Computed values

| Compound | Symmetry | Case | Functional | Remark | Substitutional energy [eV] |
|---|---|---|---|---|---|
| TaV2Ga | P4/mmm | Si substituting for Ga, 1 in 8 | PET-MAD-S 1.6 (machine-learned potential) | - | -0.59 |
| hexagonal NbB₂ | - | Cd_Nb center, on 1 of 8 sublattice sites | TM | - | 5.00 |
| VAg₂AsO₆ | P1̄ | Hf_V center, on 1 of 4 sublattice sites | hybrid DFT (HSE06) | doubtful: it includes the strain energy of another functional's geometry | -1.19 |
| Sr2Pd4InAs3 | C222 | Ca substituting for Sr, 1 in 6 | hybrid DFT (HSE06) | - | 0.16 |
| Ga4Al2P3As3 | Pm | Si substituting for P (site 1 of 3), 1 in 6 | DFT-PBEsol | - | 1.89 |
| Ga₂Zn₂Pt₂Mg | R3̄m | Pd_Pt center, on 1 of 8 sublattice sites | DFT (r2SCAN) | - | 0.52 |
| Al₆Y | P4/nbm | La_Y center, on 1 of 4 sublattice sites | r2SCAN+D3(BJ) | doubtful: it includes the strain energy of another functional's geometry | -0.07 |
| Zr₅Si₃ | Fmmm | W_Zr center (14-fold site), on 1 of 20 sublattice sites | DFT (LDA) | doubtful: it includes the strain energy of another functional's geometry | 0.57 |
| B2 RuSi | - | Ag_Ru center, on 1 of 16 sublattice sites | optB88-vdW | doubtful: it includes the strain energy of another functional's geometry | 3.56 |
| AlGa₄Ir | I4/mcm | Li_Ga center, on 1 of 16 sublattice sites | SOGGA | doubtful | 0.13 |
| CuAu₃ | Pm3̄m | Pd_Cu center, on 1 of 8 sublattice sites | PET-OMat-S (machine-learned potential) | - | -0.17 |
| IrNiSi | F-43m | Zn substituting for Si, 1 in 8 | rev-vdW-DF2 | doubtful: it includes the strain energy of another functional's geometry | 2.66 |